Computed values

| compound | symmetry | case | functional | density of states within about 0.2 eV of the Fermi level [states/eV per atom] | mean Fermi velocity [10⁵ m/s] |
|---|---|---|---|---|---|
| TaPdS2 | P-6m2 | on the lattice of VPdS2 | hybrid DFT (HSE06) | 0.281 | 5.688 |